Computed values

| compound | space group | system | functional | result |
|---|---|---|---|---|
| monoclinic HfZrSe$_{2}$Te$_{2}$ | Pm | 2D form, 3-layer slab | PBE+D3(BJ) | calculated bandgap energy 0.00 eV |
| monoclinic AgCu$_{2}$Al$_{3}$O$_{6}$ | C2/m | (100) surface, slab thickness = 6.5 Å | PBE+D3 | E$_{vac}$ − E$_{VBM}$ 5.41 eV |